Calculated properties

A Tl substitutional on Pb (site 3 of 3) in tetragonal MgPb₃O₄ (P4mm, no. 99) (substituted fraction x = 1/12) was studied in LDA (remark: doubtful), where its net spin magnetic moment per cell equals 0.372 μB and its highest spin moment of any atom equals 0.029 μB. A neutral N vacancy (site 7 of 8) in SiGe5N8 (Pm) (28-atom cell) was studied in LDA (remark: doubtful), where its net spin magnetic moment per cell equals 0.079 μB and its highest spin moment of any atom equals 0.011 μB. Within PBEsol, a S substitutional on Cl (site 3 of 3) in trigonal Cs₅RbCl₆ (P3̄m1, no. 164) (substituted fraction x = 1/18) is found to have a net spin magnetic moment per cell of 1 μB. A neutral In-on-P antisite defect in trigonal InAl₂As₂P (P3m1, no. 156) (periodic cell with 54 atoms) was studied in r²SCAN (remark: doubtful), where its net spin magnetic moment per cell equals 0.500 μB and its highest spin moment of any atom equals 0.035 μB. An In substitutional on Mn in a sheet of MnNiCl₄ (16.7% In-doped) was studied in r2SCAN+rVV10, where its net spin magnetic moment per cell equals 36 μB and its highest spin moment of any atom equals 4.395 μB. A F substitutional on O (site 3 of 4) in monoclinic cesium hydrogen sulfate (substituted fraction x = 1/16) was studied in PBE, where its net spin magnetic moment per cell equals 1 μB. Te substituting for I in Cs2SnI6 (Fm-3m) (1 in 24) was studied in PBE+D3(BJ) (remark: doubtful: the moment doesn't fit the electron count, so bands are partly filled on this k-mesh), where its net spin magnetic moment per cell equals 1.247 μB and its highest spin moment of any atom equals 0.482 μB. Neutral F at an interstitial site in triclinic MgMn₄O₆ (P1̄, no. 2) (periodic cell with 33 atoms) was studied in LDA, where its net spin magnetic moment per cell equals 5 μB and its highest spin moment of any atom equals 4.522 μB. Within rSCAN, a neutral Si vacancy in low cristobalite (silica) (periodic cell with 24 atoms) is found to have a net spin magnetic moment per cell of 4 μB and a highest spin moment of any atom of 0.818 μB. Within PBEsol, an Ag substitutional on Mg in rutile magnesium fluoride (biaxial ε∥ = -2.4% on (001), doping level 1/8) is found to have a net spin magnetic moment per cell of 1 μB and a highest spin moment of any atom of 0.598 μB. Within PBEsol, a C substitutional on N (next to 3 V) in hexagonal Al₃V₃N₈ (P6̄, no. 174) (12.5% C-doped) (remark: doubtful) is found to have a net spin magnetic moment per cell of 0.248 μB and a highest spin moment of any atom of 0.188 μB. A Cl substitutional on O (next to 1 Hf and 1 Zr) in tetragonal Ba₂ZrHfO₆ (P4/mmm, no. 123) (16.7% Cl-doped) was studied in HSE03 (remark: doubtful), where its net spin magnetic moment per cell equals 0.111 μB and its highest spin moment of any atom equals 0.019 μB. Within HSE06, a Sb substitutional on Si (site 2 of 3) in moissanite-6H (silicon carbide) (substituted fraction x = 1/24) (remark: doubtful) is found to have a net spin magnetic moment per cell of 0.500 μB and a highest spin moment of any atom of 0.023 μB. Within PBEsol, a B substitutional on Si (site 2 of 2) in tetragonal GeSi₃O₈ (P4̄, no. 81) (substituted fraction x = 1/6) is found to have a net spin magnetic moment per cell of 1 μB and a highest spin moment of any atom of 0.415 μB. A neutral K vacancy (10-fold site) in rhombohedral K₄ZnAs₂ (R3̄m, no. 166) (periodic cell with 28 atoms) was studied in PBEsol (remark: doubtful), where its net spin magnetic moment per cell equals 0.999 μB. An Al substitutional on Ge (site 2 of 3) in monoclinic SnGe₃Si₂N₈ (Pm, no. 6) (substituted fraction x = 1/6) was studied in PBEsol (remark: doubtful: the moment doesn't fit the electron count, so bands are partly filled on this k-mesh), where its net spin magnetic moment per cell equals 0.601 μB and its highest spin moment of any atom equals 0.106 μB. An Al substitutional on Si in gamma-nickel orthosilicate (substituted fraction x = 1/4) was studied in PBEsol, where its net spin magnetic moment per cell equals 15.01 μB and its highest spin moment of any atom equals 1.510 μB. Within PBE+D3(BJ), a neutral Cl vacancy (1-fold site) in triclinic hafnium tetrachloride (P1̄, no. 2) (periodic cell with 30 atoms) is found to have a net spin magnetic moment per cell of 0.999 μB and a highest spin moment of any atom of 0.370 μB. Within r2SCAN+D3(BJ)-ATM, a Ga substitutional on Hf in rhombohedral Mg₂GeHfO₆ (R3, no. 146) (substituted fraction x = 1/4) is found to have a net spin magnetic moment per cell of 1 μB and a highest spin moment of any atom of 0.103 μB. Within PBE, a neutral S vacancy (4-fold site) in a sheet of nickel gallium sulfide (periodic cell with 28 atoms) is found to have a net spin magnetic moment per cell of 4.002 μB and a highest spin moment of any atom of 1.146 μB. Within r2SCAN+rVV10, a P substitutional on S in rhombohedral CsCrS₂ (R3̄m, no. 166) (substituted fraction x = 1/14) is found to have a net spin magnetic moment per cell of 20 μB and a highest spin moment of any atom of 2.879 μB. Within LDA, a neutral Zn vacancy (site 3 of 6) in trigonal Zn₆SSe₅ (P3m1, no. 156) (periodic cell with 48 atoms) (remark: doubtful) is found to have a net spin magnetic moment per cell of 0.026 μB. Neutral H at an interstitial site in 2H-tungsten diselenide (P6₃/mmc, no. 194) (24-atom supercell at +0.8% (0001) epitaxial strain) was studied in vdW-DF-cx (remark: doubtful), where its net spin magnetic moment per cell equals 0.000 μB and its highest spin moment of any atom equals 0.000 μB. A neutral S-on-Bi antisite (next to 3 S) in Bi3Te2S (P-3m1) (36-atom cell) was studied in optB88-vdW (remark: doubtful), where its net spin magnetic moment per cell equals 0.001 μB and its highest spin moment of any atom equals 0.000 μB. Ca substituting for Y in CsY2CAs (P4mm) (under +1% of biaxial strain in the (001) plane (on the ordered crystal's own axes), 12.5% Ca) was studied in PBE0 (remark: doubtful), where its net spin magnetic moment per cell equals 0.000 μB and its highest spin moment of any atom equals 0.000 μB. A Bi substitutional on Ge (site 3 of 3) in monoclinic Ge₃Si₃N₈ (Pm, no. 6) (substituted fraction x = 1/6) was studied in PBE, where its net spin magnetic moment per cell equals 0.994 μB and its highest spin moment of any atom equals 0.136 μB. Within PBEsol, neutral interstitial F in cubic aluminum fluoride (periodic cell with 32 atoms) (remark: doubtful) is found to have a net spin magnetic moment per cell of 1 μB. Within PBE, Sb substituting for Hf in HfSnO4 (I41/amd) (1 in 4) (remark: doubtful) is found to have a net spin magnetic moment per cell of 0.109 μB and a highest spin moment of any atom of 0.017 μB. Within PBEsol, a Sb substitutional on Ti in monoclinic zirconium titanate (C2/m, no. 12) (substituted fraction x = 1/6) (remark: doubtful) is found to have a net spin magnetic moment per cell of 0.499 μB and a highest spin moment of any atom of 0.090 μB. Within HSE06, a N substitutional on O in tetragonal CeRuPO (P4/nmm, no. 129) (25% N-doped) (remark: doubtful) is found to have a net spin magnetic moment per cell of 3.009 μB. A Zr substitutional on Ta in monoclinic TaNbO₅ (Pm, no. 6) (substituted fraction x = 1/4) was studied in PBEsol (remark: doubtful), where its net spin magnetic moment per cell equals 0.311 μB and its highest spin moment of any atom equals 0.028 μB. Within LDA, a neutral Al-on-Sb antisite defect in rhombohedral InAlAsSb (R3m, no. 160) (periodic cell with 28 atoms) is found to have a net spin magnetic moment per cell of 0.001 μB and a highest spin moment of any atom of 0.000 μB.